Computed values

[r²SCAN] InAl2PAs2 (space group Immm): formation energy = -0.22 eV/atom
[BEEF-vdW] V6RhPd (space group Pm-3): formation energy = -0.19 eV/atom
[r²SCAN] Ta2Ru3Al (space group P4/mmm): density = 12.84 g/cm³, mean distance to the nearest neighbour = 2.676 Å, lattice constant a = 3.116 Å, lattice constant c = 9.219 Å, mean distance from the Ta site to its 14 nearest neighbours = 2.877 Å
[PBEsol] ScTaO4 (space group I-4m2) (remark: without LO-TO splitting): highest zone-center phonon frequency = 674 cm-1
[PET-MAD-S 1.6 (machine-learned potential)] Sn2GePb2 (space group R-3m): volume = 35.1 Å³/atom
[r²SCAN] SrCaNI (space group P-6m2): lattice constant a = 3.913 Å, lattice constant c = 15.05 Å, density = 4.472 g/cm³, mean distance to the nearest neighbour = 2.774 Å
[HSE06] LaMo2Si2N (space group I4/mmm): density of states within about 0.2 eV of the Fermi level = 0.167 states/eV per atom
[PET-OMat-S (machine-learned potential)] SiGe3S4Se4 (space group P1): bulk modulus = 17 GPa
[PBEsol] Bi2SeS (space group R3m) (remark: without LO-TO splitting): highest zone-center phonon frequency = 161 cm-1
[BLYP] Ag2NiSn (space group P4/mmm), on the lattice of Cu2NiSn: density of states within about 0.2 eV of the Fermi level = 0.435 states/eV per atom, mean Fermi velocity = 7.363 10⁵ m/s, largest spin moment on one atom = 0.000 μB
[PBEsol] Zr2Ru3PtSi3 (space group Amm2): lowest optical phonon at the zone centre (negative if imaginary) = 83.09 cm⁻¹
[LDA] BaSrBiVO6 (space group R3): volume = 14.0 Å³/atom
[PBEsol] IrNiCu2 (space group P4mm): formation energy = 0.08 eV/atom
[MACE-MPA-0 (machine-learned potential)] LaNiZnGa2 (space group I-4m2): volume = 19.0 Å³/atom
[PBEsol] NaBaSb (space group P4/nmm): formation energy = -0.84 eV/atom
[HSE12s] fcc Ag, -2% uniaxial strain along [110]: density of states within about 0.2 eV of the Fermi level = 0.233 states/eV per atom, mean Fermi velocity = 16.23 10⁵ m/s